wurtzite GaN (P6_3mc), interstitial Au by HSE06 (remark: a lower state may be missing; this method missed its lab check) → highest stable charge 1 e, lowest stable charge 0.00 e